r2SCAN+rVV10 predicts that InGa2S3 (Pnnm) has a volume of 23 Å³ per atom.